DFT results

- triclinic Ba2Cu3F12 (P-1): r2SCAN average QTAIM atomic volume of Ba 23.3 Å^3, average QTAIM atomic volume of Cu 7.4 Å^3, average QTAIM atomic volume of F 12.9 Å^3
- Cr3Se3S (Cm): r2SCAN (remark: metallic, and in good metals electrons carry most of the heat) B/G 1.94, longitudinal sound velocity 4.85 km s⁻¹, transverse sound velocity 2.68 km s⁻¹, mean acoustic wave velocity 2.99 km s⁻¹, characteristic Debye temperature Θ 331 K, lower limit of lattice thermal conductivity 0.79 W m⁻¹ K⁻¹